Calculated properties

W5Ta4 (C2/m) by PBEsol → computed band gap 0.00 eV
In6NP2As3 (P3m1), (0001)-plane biaxial strain: +2%, cell clamped out of plane by LC-ωPBE → computed band gap 3.86 eV
WV2SiC4 (P3m1) by HSE06 → computed band gap 0.00 eV
K2BeGeTe4 (I-4), under biaxial strain of +1% in the (001) plane by HSE06 → computed band gap 1.53 eV
PtPd2Cd (P4/mmm), lattice parameters set to PtPd2In values by r²SCAN → computed band gap 0.00 eV
Mg3BN3 (P63/mmc), -3% biaxial strain in the (0001) plane, other dimensions held by revM06 → computed band gap 4.64 eV
CaTlInCl4 (Cm) by DD-RSH-CAM → computed band gap 5.07 eV
GeTiO4 (P2/c) by PBEsol → computed band gap 2.27 eV